Compound & Symmetry & Case & Theory & Remark & Result \\
\hline
monoclinic CdAl$_4$O$_7$ & C2/c & uniaxial strain ∥ [100]: +1.2% & rSCAN & - & E$_{strain}$ 0.628 meV atom⁻¹; applied uniaxial stress (σ > 0 for tension) 1.619 GPa \\
SiGe & Cm & -3% uniaxial strain along [100] & GFN1-xTB (tight binding) & - & E$_{strain}$ 8.157 meV atom⁻¹; applied uniaxial stress (σ > 0 for tension) -3.475 GPa \\
orthorhombic Mg$_2$Cu$_2$SiGeO$_8$ & Imm2 & +3.6% (100) biaxial strain, out-of-plane dimension fixed & PBEsol & doubtful & E$_{strain}$ 29.80 meV atom⁻¹ \\
wurtzite magnesium telluride & - & -1% (11$\bar{2}$0) biaxial strain & PET-MAD-S 1.6 (machine-learned potential) & - & E$_{strain}$ 1.076 meV atom⁻¹; direction-averaged in-plane stress σ$_{ip}$ (positive for tension) -0.509 GPa \\
InAlN2 & P3m1 & +3% uniaxial strain along [0001] & PET-MAD-S 1.6 (machine-learned potential) & - & E$_{strain}$ 10.99 meV atom⁻¹; applied uniaxial stress (σ > 0 for tension) 9.215 GPa \\
hexagonal Mn$_3$Ni$_3$AsP$_2$ & P$\bar{6}$ & -2.4% (0001) biaxial strain & SevenNet-0 (machine-learned potential) & - & E$_{strain}$ 11.79 meV atom⁻¹; direction-averaged in-plane stress σ$_{ip}$ (positive for tension) -7.226 GPa \\
In2Ga2Sb3P & R3m & +4.5% uniaxial strain along [11-20] & PBE+D3(BJ) & doubtful: it includes the strain energy of another functional's geometry & E$_{strain}$ 15.43 meV atom⁻¹ \\
zinc-blende AlP & F-43m & +1% biaxial strain in the (110) plane & LDA & - & E$_{strain}$ 2.185 meV atom⁻¹; direction-averaged in-plane stress σ$_{ip}$ (positive for tension) 1.787 GPa \\
2H-SnS2 & P-3m1 & -1.6% biaxial strain in the (0001) plane & PET-OMAD-S+D3(BJ) (machine-learned potential) & - & E$_{strain}$ 4.844 meV atom⁻¹; direction-averaged in-plane stress σ$_{ip}$ (positive for tension) -2.412 GPa \\
trigonal W$_3$MoS$_6$Se$_2$ & P3m1 & +3% [11$\bar{2}$0] uniaxial strain, lateral dimensions fixed & MACE-MPA-0+D3(BJ) (machine-learned potential) & - & E$_{strain}$ 11.77 meV atom⁻¹; applied uniaxial stress (σ > 0 for tension) 6.512 GPa \\
orthorhombic TiSnSe$_4$ & Imma & -1.5% (001) biaxial strain & PET-MAD-S 1.6 (machine-learned potential) & - & E$_{strain}$ 2.476 meV atom⁻¹; direction-averaged in-plane stress σ$_{ip}$ (positive for tension) -1.084 GPa \\
orthorhombic HfNbTi$_2$O$_8$ & Pmmm & +1% (100) biaxial strain & MACE-MPA-0 (machine-learned potential) & - & E$_{strain}$ 1.920 meV atom⁻¹; direction-averaged in-plane stress σ$_{ip}$ (positive for tension) 2.617 GPa \\
rhombohedral AlSc$_3$O$_6$ & R3 & uniaxial strain ∥ [0001]: -1.5% & PET-MAD-S 1.6 (machine-learned potential) & - & E$_{strain}$ 1.701 meV atom⁻¹; applied uniaxial stress (σ > 0 for tension) -3.395 GPa \\
rhombohedral PbSi$_4$C$_5$ & R3m & -3.6% (0001) biaxial strain, out-of-plane dimension fixed & PBE & - & E$_{strain}$ 49.47 meV atom⁻¹; direction-averaged in-plane stress σ$_{ip}$ (positive for tension) -19.97 GPa \\
In2ScGaO6 & R3 & -2.4% uniaxial strain along [11-20] & PET-OMat-S (machine-learned potential) & - & E$_{strain}$ 4.216 meV atom⁻¹; applied uniaxial stress (σ > 0 for tension) -4.528 GPa \\
cubic Ag2O & Pn-3m & +3.6% shear strain between [001] and [110] & r²SCAN & - & E$_{strain}$ -0.073 meV atom⁻¹; shear stress τ -0.031 GPa \\
trigonal Co$_3$Cu$_2$ & P3m1 & +2% (0001) biaxial strain, out-of-plane dimension fixed & PBE & doubtful & E$_{strain}$ 11.46 meV atom⁻¹ \\
tetragonal silver monoiodide & P4/nmm & +3% (001) biaxial strain & PBE+D3 & - & E$_{strain}$ 1.867 meV atom⁻¹; direction-averaged in-plane stress σ$_{ip}$ (positive for tension) 0.269 GPa \\
monoclinic BiSbSTe$_2$ & Cm & +1.6% (100) biaxial strain & PBE+D3(BJ) & - & E$_{strain}$ 3.319 meV atom⁻¹; direction-averaged in-plane stress σ$_{ip}$ (positive for tension) 1.120 GPa \\
Ti3VO6 & R3 & +0.75% uniaxial strain along [11-20] & MACE-MPA-0 (machine-learned potential) & - & E$_{strain}$ 0.262 meV atom⁻¹; applied uniaxial stress (σ > 0 for tension) 1.062 GPa \\
cubic titanium disulphide & - & +1.5% (001) biaxial strain & PET-OMAD-S+D3(BJ) (machine-learned potential) & - & E$_{strain}$ 1.933 meV atom⁻¹; direction-averaged in-plane stress σ$_{ip}$ (positive for tension) 1.111 GPa \\
trigonal InGaAlP$_3$ & P3m1 & +3% (0001) biaxial strain & r²SCAN & - & E$_{strain}$ 20.70 meV atom⁻¹; direction-averaged in-plane stress σ$_{ip}$ (positive for tension) 4.768 GPa \\
orthorhombic Zr$_2$NiAuIn & Cmmm & +1.2% [001]/[010] shear strain & PET-OMat-S (machine-learned potential) & - & E$_{strain}$ 0.526 meV atom⁻¹; shear stress τ 0.737 GPa \\
ordered Mo$_{0.5}$W$_{0.5}$S$_2$ & - & nanosheet, ε$_{biax}$ = +6% in plane & PBEsol & - & E$_{strain}$ 100.8 meV atom⁻¹; mean normal membrane stress (tension positive) 8.552 N/m \\